1. Mg at the Σ9 (221)[1-10] symmetric tilt grain boundary in fcc Cu, substitutional (Cu replaced), solute loading 5.21 atoms per nm²: r2SCAN (remark: the solute changed the boundary's structure) shortest Mg-Mg distance 2.53 Å, shortest Mg-Cu distance 2.71 Å, Bader charge of the Mg solute 1.53 e, expansion normal to the boundary, relative to the clean one 0.19 Å